Computed values

Q: What does PBEsol give for trigonal CoNiAsP (P-3m1, trigonal) (2/2 SL) (remark: doubtful: it includes the strain energy of another functional's geometry)?
A: The formation energy is -0.42 eV per atom.

Q: What does TPSS give for ZrTiGe2 (Pmma)?
A: The calculated band gap is 0.00 eV.

Task: estimate the LDA result for an ultrathin sheet of WSSe (bilayer, parallel stacking, S above a hollow site) (remark: doubtful).
Answer: ionization energy 4.55 eV

Task: estimate the PBEsol result for trigonal Gd2LaYO6 (P3m1, trigonal) (1/1 SL).
Answer: formation energy -3.56 eV per atom

Task: estimate the PBEsol result for cubic VCo2Sn (Fm-3m, cubic) (remark: doubtful).
Answer: formation energy -0.12 eV per atom

Task: estimate the PBEsol result for orthorhombic La6LuSc (Pmm2, orthorhombic) (1/1 SL).
Answer: density of states within about 0.4 eV of the Fermi level 1.626 states/eV per atom

Task: estimate the MACE-MPA-0 (machine-learned potential) result for calcite-type cadmium carbonate.
Answer: formation energy -1.52 eV per atom
Measurements on it find a formation enthalpy of -750.6 kJ/mol (otavite, 298 K).

Task: estimate the MACE-MPA-0 (machine-learned potential) result for Mg2CdP2 (P-4m2).
Answer: formation energy -0.36 eV per atom